Computed values

Compound; Space group; Case; Functional; Result
Ca2TeSeS2; Pmm2; -; HSE06+D3(BJ); computed band gap 0.00 eV
C3H6N6O5; P21/c; at 6 GPa; TM; hole mass (harmonic mean over directions) 5.350 m_e